Calculated properties

r2SCAN gives MnCuAuZn (space group F-43m) an elastic stiffness constant C11 of 127 GPa, an elastic stiffness constant C12 of 125 GPa and an elastic stiffness constant C44 of 67.8 GPa.
r2SCAN gives Nd2Ni5B4 (space group C2/m) an elastic stiffness constant C44 of 68.8 GPa, an elastic stiffness constant C55 of 50.7 GPa, an elastic stiffness constant C66 of 113 GPa, an elastic stiffness constant C15 of 23.5 GPa, an elastic stiffness constant C25 of -9.8 GPa and an elastic stiffness constant C35 of 1.6 GPa.
r2SCAN gives SrCu2GeS4 (space group Pmn21, #31) (remark: elastically unstable) an elastic stiffness constant C11 of 107 GPa, an elastic stiffness constant C12 of 44.8 GPa, an elastic stiffness constant C13 of 49.1 GPa, an elastic stiffness constant C22 of 76.8 GPa, an elastic stiffness constant C23 of 37.3 GPa and an elastic stiffness constant C33 of 104 GPa.
r2SCAN+rVV10 predicts that C20H32Cl9In3P4 (space group P1) has an elastic stiffness constant C24 of 0.2 GPa, an elastic stiffness constant C25 of 0.7 GPa, an elastic stiffness constant C26 of 0.1 GPa, an elastic stiffness constant C34 of 0.1 GPa, an elastic stiffness constant C35 of 0.7 GPa and an elastic stiffness constant C36 of 0.0 GPa.
r2SCAN+rVV10 predicts that C12H6MnN2O4 (space group C2/c, #15) has an elastic stiffness constant C11 of 54.2 GPa, an elastic stiffness constant C12 of 37.6 GPa, an elastic stiffness constant C13 of 6.4 GPa, an elastic stiffness constant C22 of 108 GPa, an elastic stiffness constant C23 of 16.2 GPa and an elastic stiffness constant C33 of 14.9 GPa.
r2SCAN gives calcium iridium oxide (CaIr2O6) (space group Pnma, #62) an elastic stiffness constant C11 of 283 GPa, an elastic stiffness constant C12 of 53.3 GPa, an elastic stiffness constant C13 of 142 GPa, an elastic stiffness constant C22 of 374 GPa, an elastic stiffness constant C23 of 75.4 GPa and an elastic stiffness constant C33 of 228 GPa.
r2SCAN predicts that lanthanum pyrosilicate (space group C2/m, #12) (remark: elastically unstable) has an elastic stiffness constant C11 of 267 GPa, an elastic stiffness constant C12 of 84.1 GPa, an elastic stiffness constant C13 of 93.0 GPa, an elastic stiffness constant C22 of 157 GPa, an elastic stiffness constant C23 of 98.4 GPa and an elastic stiffness constant C33 of 145 GPa.
r2SCAN gives calcium aluminum arsenide (Ca3Al2As4) (space group C2/c, #15) an elastic stiffness constant C46 of -5.3 GPa.
r2SCAN predicts that SrNi2Si (space group Pmmn) has an elastic stiffness constant C44 of 18.2 GPa, an elastic stiffness constant C55 of 12.7 GPa and an elastic stiffness constant C66 of 61.0 GPa.
r2SCAN+rVV10 predicts that zirconium indium antimonide (ZrInSb) (space group P4/nmm, #129) has an elastic stiffness constant C11 of 127 GPa, an elastic stiffness constant C12 of 53.1 GPa, an elastic stiffness constant C13 of 18.5 GPa, an elastic stiffness constant C33 of 115 GPa, an elastic stiffness constant C44 of 21.1 GPa and an elastic stiffness constant C66 of 83.9 GPa.
r2SCAN predicts that Rb2Be(SO4)2·2H2O (space group P21/c, #14) has an elastic stiffness constant C44 of 9.7 GPa, an elastic stiffness constant C55 of 10.2 GPa, an elastic stiffness constant C66 of 13.1 GPa, an elastic stiffness constant C15 of 0.5 GPa, an elastic stiffness constant C25 of 0.0 GPa and an elastic stiffness constant C35 of -5.7 GPa.
r2SCAN predicts that yttrium bismuth tantalum oxide (YBi2TaO7) (space group Imma, #74) has an elastic stiffness constant C11 of 206 GPa, an elastic stiffness constant C12 of 107 GPa, an elastic stiffness constant C13 of 88.2 GPa, an elastic stiffness constant C22 of 369 GPa, an elastic stiffness constant C23 of 125 GPa and an elastic stiffness constant C33 of 236 GPa.
r2SCAN gives barium aluminum oxide (BaAl4O7) (space group Pnma, #62) an elastic stiffness constant C11 of 104 GPa, an elastic stiffness constant C12 of 16.6 GPa, an elastic stiffness constant C13 of 27.5 GPa, an elastic stiffness constant C22 of 83.6 GPa, an elastic stiffness constant C23 of -3.2 GPa and an elastic stiffness constant C33 of 91.2 GPa.
r2SCAN predicts that strontium iridium indium germanide (Sr2Ir4InGe3) (space group P-4m2, #115) has an elastic stiffness constant C11 of 187 GPa, an elastic stiffness constant C12 of 99.3 GPa, an elastic stiffness constant C13 of 107 GPa, an elastic stiffness constant C33 of 191 GPa, an elastic stiffness constant C44 of 50.1 GPa and an elastic stiffness constant C66 of 60.7 GPa.
r2SCAN predicts that CrTiO4(SO4) (space group P1, #1) has an elastic stiffness constant C45 of 0.4 GPa, an elastic stiffness constant C46 of 1.8 GPa and an elastic stiffness constant C56 of -7.5 GPa.
r2SCAN+U predicts that silver magnesium cobalt fluoride (AgMgCo2F8) (space group Amm2, #38) has an elastic stiffness constant C44 of 14.0 GPa, an elastic stiffness constant C55 of 4.6 GPa and an elastic stiffness constant C66 of 24.4 GPa.